First-principles data

C incorporated in Si(001) at ε = −2.3% under Sb exposure with Δμ(Sb) = −0.02 eV
functional: DFT (r2SCAN)
surface energy: 0.339 J/m²
clearing potential: -1.01 eV
distance to a phase boundary: 0.99 eV
segregation energy: 0.243 eV